| compound | space group | system | theory | remark | result |
|---|---|---|---|---|---|
| stage-1 LiC6 | - | - | GGA-PBE | - | density of states within about 0.2 eV of the Fermi level 0.169 states/eV per atom |
| Ni2GeSi(001) surface | P21/m | 17.3 Å thick layer | DFT-LDA | - | density of states within about 0.2 eV of the Fermi level 0.366 states/eV per atom |
| NbMo2(100) surface | Fmmm | 4.8 Å thick layer | r2SCAN meta-GGA | - | density of states within about 0.2 eV of the Fermi level 1.197 states/eV per atom |
| TiPdSi2(100) surface | Pmn21 | 7.8 Å thick layer | GGA-PBEsol | - | density of states within about 0.2 eV of the Fermi level 0.470 states/eV per atom |
| Ta3Mo3N4 | P4mm | - | r2SCAN meta-GGA | - | density of states within about 0.2 eV of the Fermi level 0.313 states/eV per atom |
| Heusler VCo2Sn(110) surface | - | 4.3 Å thick layer | GGA-PBE | doubtful | density of states within about 0.2 eV of the Fermi level 1.348 states/eV per atom; largest spin moment on one atom 0.033 μB |
| LuRu2Si2(100) surface | I4/mmm | 4.2 Å thick layer | GGA-PBE | - | density of states within about 0.2 eV of the Fermi level 1.020 states/eV per atom |
| Sb3In2(10-11) surface | P-3m1 | 7.1 Å thick layer | AM05 | - | density of states within about 0.2 eV of the Fermi level 0.266 states/eV per atom |